DFT results

Al(CH3CH(CH2)CH3)F adsorbed on Al-terminated D023-ZrAl3(110) was studied in rev-vdW-DF2, where its shortest interfacial Al–Zr bond, adsorbate Al to surface Zr equals 2.81 Å, its shortest bond between an Al atom of the adsorbate and an Al atom of the surface equals 2.85 Å, its shortest interfacial F–Al bond, adsorbate F to surface Al equals 1.87 Å, its Al–C bond distance in the adsorbate equals 1.99 Å, its maximum C-C bond length within the adsorbate equals 1.54 Å and its Al–F bond distance in the adsorbate equals 1.88 Å.